B2 ScRh (Pm-3m) / r2SCAN / absorption of a small sphere in water (400 to 700 nm): 23 μm²/μm³ / absorption of a small sphere in water (700 to 1350 nm): 5.5 μm²/μm³
V2RhIr3 (Cmmm) / r2SCAN / absorption of a small sphere in water (400 to 700 nm): 6.4 μm²/μm³ / absorption of a small sphere in water (700 to 1350 nm): 2.6 μm²/μm³
La6Ir2In (C2/m, no. 12) / r2SCAN / absorption of a small sphere in water (400 to 700 nm): 17 μm²/μm³ / absorption of a small sphere in water (700 to 1350 nm): 4.8 μm²/μm³
SrMg2Ga4Al (R-3m) / r2SCAN / absorption of a small sphere in water (400 to 700 nm): 8.4 μm²/μm³ / absorption of a small sphere in water (700 to 1350 nm): 2.1 μm²/μm³
MoPd2Au (R-3m, no. 166) / r2SCAN / absorption of a small sphere in water (400 to 700 nm): 12 μm²/μm³ / absorption of a small sphere in water (700 to 1350 nm): 3.4 μm²/μm³
Ag2SbBr6 (Pnnm, no. 58) / r2SCAN+rVV10 / absorption of a small sphere in water (400 to 700 nm): 3.5 μm²/μm³ / absorption of a small sphere in water (700 to 1350 nm): 7.2 μm²/μm³
Pd3ZnB (Cmmm, no. 65) / r2SCAN / absorption of a small sphere in water (400 to 700 nm): 18 μm²/μm³ / absorption of a small sphere in water (700 to 1350 nm): 6.7 μm²/μm³
SrInAl (C2/m, no. 12) / r2SCAN / absorption of a small sphere in water (400 to 700 nm): 11 μm²/μm³ / absorption of a small sphere in water (700 to 1350 nm): 3.8 μm²/μm³
CaRh4In8 (I4/mmm, no. 139) / r2SCAN / absorption of a small sphere in water (400 to 700 nm): 20 μm²/μm³ / absorption of a small sphere in water (700 to 1350 nm): 5.8 μm²/μm³
Ba4RhAuZn2 (P-6m2) / r2SCAN+rVV10 / absorption of a small sphere in water (400 to 700 nm): 32 μm²/μm³ / absorption of a small sphere in water (700 to 1350 nm): 8.5 μm²/μm³
NiZrSe2 (P2/m, no. 10) / r2SCAN / absorption of a small sphere in water (400 to 700 nm): 14 μm²/μm³ / absorption of a small sphere in water (700 to 1350 nm): 5.7 μm²/μm³
Y3ScSe4 (Cmmm) / r2SCAN / absorption of a small sphere in water (400 to 700 nm): 52 μm²/μm³ / absorption of a small sphere in water (700 to 1350 nm): 5.5 μm²/μm³
CaC12 (P6/mmm, no. 191) / r2SCAN+rVV10 / absorption of a small sphere in water (400 to 700 nm): 38 μm²/μm³ / absorption of a small sphere in water (700 to 1350 nm): 16 μm²/μm³
VRhIr2 (Amm2) / r2SCAN / absorption of a small sphere in water (400 to 700 nm): 5.3 μm²/μm³ / absorption of a small sphere in water (700 to 1350 nm): 2.2 μm²/μm³
RhPt2B (Cm, no. 8) / r2SCAN / absorption of a small sphere in water (400 to 700 nm): 18 μm²/μm³ / absorption of a small sphere in water (700 to 1350 nm): 3.5 μm²/μm³
La2Pd21Si6 (Fm-3m, no. 225) / r2SCAN / absorption of a small sphere in water (400 to 700 nm): 17 μm²/μm³ / absorption of a small sphere in water (700 to 1350 nm): 4.7 μm²/μm³